Simulation summary

| Formula | Symmetry | Case | Method | Result | lab value |
|---|---|---|---|---|---|
| L12 Pd$_{3}$Au | - | +1% biaxial strain in the (110) plane | RPBE | density of states within about 0.2 eV of the Fermi level 1.295 states/eV per atom | - |
| FeNi | P4/mmm | on the lattice of FePd | r2SCAN | density of states within about 0.2 eV of the Fermi level 0.872 states/eV per atom; spin polarisation near the Fermi level -69.25 %; largest spin moment on one atom 3.187 μB | unstrained Fe0.5Ni0.5 (alloy, Fm-3m): ordered moment = 2.6 μB (for Fe, neutron diffraction and magnetometry) |
| TiMoAlC | P-3m1 | +3% biaxial strain in the (0001) plane | PBE+rVV10L | density of states within about 0.2 eV of the Fermi level 0.294 states/eV per atom | - |
| monoclinic VW$_{2}$CN$_{2}$ | Cm | +3% biaxial strain in the (010) plane | PBE | density of states within about 0.2 eV of the Fermi level 0.374 states/eV per atom; energy relative to the unstrained cell 44.92 meV/atom; mean in-plane stress, positive in tension 22.99 GPa | - |